Q: What does r2SCAN+U give for orthorhombic InCrO₃ (indium chromium oxide) in No. 62?
A: The E(lowest collinear) − E(spin spiral) is 0.0 meV per magnetic atom, the share of the cost of twisting the spins removed by exchange frustration is 0.00 %, the deviation from collinearity of the nearest mutually rotated spins in the spin spiral is 0.00 deg and the twist rate of the spin spiral is 0 ° per nm.

Q: What does r2SCAN+U give for hexagonal InFeO₃?
A: The E(lowest collinear) − E(spin spiral) is 12.1 meV per magnetic atom, the pitch length of the magnetic spiral is 5 Å, the deviation from collinearity of the nearest mutually rotated spins in the spin spiral is 60 deg and the twist rate of the spin spiral is 718 ° per nm.